DFT results

crystal; symmetry; case; functional; remark; surface energy [J/m2]
Heusler MnCo2Sb; #225; (110) surface plane, 6.3 Å film; MACE-MPA-0 (machine-learned potential); -; 1.1
CoNiGeSi; #99; (110) surface plane, 4.4 Å film; GGA-PBE; doubtful: it includes the strain energy of another functional's geometry; 0.9
KLaTiO4; P4/nmm; (100) surface, 7.6 Å film; LDA; doubtful: it includes the strain energy of another functional's geometry; 1.1
HfWO4; #65; (010) surface plane, 14.0 Å film; GGA-PBE; -; 0.7
Ga5PAs2Sb2; #160; (11-20) surface plane, 6.2 Å film; LDA; doubtful: it includes the strain energy of another functional's geometry; 0.7
L12-ordered PtFe3; -; (111) surface plane, 6.5 Å film; LDA; doubtful: it includes the strain energy of another functional's geometry; 2.5
Co3Ru; #194; (0001) surface plane, 8.0 Å film; GGA-PBE; doubtful: it includes the strain energy of another functional's geometry; 2.3
NbVN2; #156; (11-20) surface plane, 4.6 Å film; GGA-PBEsol; -; 1.5